Simulation summary

cobalt monoaluminide (CoAl) (Pm-3m, no. 221), under [211] uniaxial tensile stress
functional: r²SCAN
remark: run without spin, though a magnetic state lies lower at the highest stress
distance between the Co-Co neighbours that the load stretches most (at 0% tensile strain): 2.820 Å
distance between the Co-Co neighbours that the load stretches most (at 1% tensile strain): 2.841 Å
distance between the Co-Co neighbours that the load stretches most (at 2.5% tensile strain): 2.874 Å
distance between the Co-Co neighbours that the load stretches most (at 5% tensile strain): 2.934 Å
distance between the Co-Co neighbours that the load stretches most (at 7.5% tensile strain): 2.998 Å
distance between the Co-Co neighbours that the load stretches most (at 10% tensile strain): 3.063 Å